Simulation summary

r2SCAN meta-GGA run on amorphous In-Ga-Zn oxide (In:Ga:Zn = 1:3:2), Ga atom (bonded to 4 O; 2.36 Å from the defect) at an O vacancy (charge +2; the missing O was bonded to 3 Ga; nearest metals Ga at 1.9 Å, Ga at 2.1 Å, Ga at 2.4 Å, Ga at 3.3 Å and Ga at 3.3 Å) (remark: such values missed their lab check; a learned potential made the glass; includes a lasting rearrangement of the glass) finished: ⁷¹Ga quadrupole coupling C_Q (eQV_zz/h) = 18.3 MHz, quadrupole asymmetry parameter η = 0.46
r²SCAN with HSE06 band edges run on Si2CN4 [Aea2], Br on N's site, on the 8b site with 1 C neighbours at a mean 1.21 Å (remark: such peaks were too low in GaN) finished: free-to-bound emission peak (radiative electron capture, initial q = +2) = 2.01 eV
LAK on r²SCAN geometries run on Zn₂SnO₄ (P₄₁₂₂) containing 7.7×10²⁰ cm⁻³ substitutional Zr on Sn sites (6.25% site fraction), periodic charge-neutral doping, pristine r2SCAN lattice constants, SOC not included (remark: not checked against measurements) finished: energy shift of the top of the valence band on doping, with the cores of the host atoms lined up = -0.005 eV, retained spectral weight at the valence band maximum (VBM) = 99 %, projection of the VBM state onto Zr = 0.1 %, EC(doped) − EC(undoped) with the host cores aligned = 0.082 eV, Bloch spectral weight of the CB edge = 97 %, Zr-projected weight of the conduction-band edge = 0.3 %
RPBE + harmonic transition-state theory on rescaled rev-vdW-DF2 geometries and vibrations run on outward migration of sulfur at the Ru(101̄5) stepped surface, absorbed S (up to 2.15 Å deep) to adsorbed, each in its lowest-energy site, 1.0 atoms/nm² (remark: not checked against measurements; a host atom moved far off its site; metastable, as a structure with a displaced host atom lies lower; the saddle leads to a state with a displaced host atom) finished: lg(k/s⁻¹) at 200 °C = 6.8, lg(k/s⁻¹) at 300 °C = 7.9, lg(k/s⁻¹) at 400 °C = 8.6
HSE06-D3(BJ)//r²SCAN+rVV10 run on monoclinic ZrO₂(001) carrying 7.5 bridging OH groups per nm², etch step *Zr + *OH + HCl(g) + H2O(g) → *Zr-Cl + H2O(g) + H2O(g) (HCl turning OH into H2O, with H2O as the proton's relay), 1.07 nm² surface cell (remark: not checked against measurements; a better way to the gas may need less) finished: E_des (both gaseous products together) = 1.82 eV
optB88-vdW//rev-vdW-DF2 run on the reaction SiH2I2* → SiHI2* + H* on Si-terminated PtSi(011) (axes b < a < c) precovered with 3.8 CH2CHCH2 per nm², 1.58 nm² cell (remark: the same calculation in rev-vdW-DF2 missed its lab check on clean surfaces' barriers; the barrier may be too high, as the path starts above the reactants' lowest state; the layer rearranges into a higher form than its reference, and a lower one may exist) finished: energy barrier for the surface reaction from the adsorbed initial state = 0.98 eV, activation energy of the reverse reaction from the separately adsorbed products = 1.78 eV, transition-state energy referenced to the vapor-phase reactant = 0.29 eV
r²SCAN ΔSCF run on Ga-Zn-O in the amorphous phase (Ga:Zn at. ratio 5:1), O atom (neighbours Ga at 1.79 Å (which has 4 O), Ga at 1.91 Å (5 O), Ga at 2.01 Å (4 O); 2.52 Å from the defect) at interstitial H (charge -1; as H on metal; nearest metals Ga at 1.6 Å, Ga at 2.3 Å, Ga at 2.6 Å, Ga at 3.0 Å and Ga at 3.2 Å) (remark: not checked against measurements; a learned potential made the glass; usually not the lowest form at this charge; without the cell's charged background, about 0.2 eV higher per unit of positive charge) finished: XPS chemical shift ΔEb of the O 1s level relative to its mean in the defect-free film = -0.45 eV
DD-r²SCAN run on c-In₂O₃, As_{O}, net spin moment: 0 μB for charge +5, 1 μB for charge +4, metastable defect configuration for charge +5 (remark: it has rearranged away from the named sites; one charge is never the lowest (negative U); an unsure charge correction; such values missed their lab check) finished: E_abs for electron photoemission to the conduction band from q = +4 (vertical) = 3.22 eV